Computed values

[DD-PBE0 on HSE06 geometries] monoclinic HfO₂, La_{Hf}–Liᵢ center, charge +1, spin 1/2, about C1 symmetry: net spin on all the Hf atoms = -0.03 electrons, net spin on all the La atoms = 0.01 electrons, net spin on all the Li atoms = 0.00 electrons, net spin on all the O atoms = 1.02 electrons
[r2SCAN on HSE06 geometries] zircon-type HfSiO₄, P_{Si}–V_{Hf} center, charge 0, spin 1/2, about C1 symmetry (remark: this charge is never the stable one): net spin on all the Hf atoms = -0.01 electrons, net spin on all the O atoms = 1.02 electrons, net spin on all the P atoms = 0.00 electrons, net spin on all the Si atoms = -0.01 electrons
[PBEsol on HSE06 geometries] hafnium zirconium oxide (HfZrO₄) [No. 7], N_{O}–Ta_{Hf} center, polar orthorhombic phase, Hf and Zr in alternate (001) planes, charge -1, spin 1/2, on the O site with 2 Hf and 2 Zr at a mean 2.19 Å, about C1 symmetry: net spin on all the Hf atoms = 0.04 electrons, net spin on all the N atoms = 0.02 electrons, net spin on all the O atoms = 0.24 electrons, net spin on all the Ta atoms = 0.47 electrons, net spin on all the Zr atoms = 0.22 electrons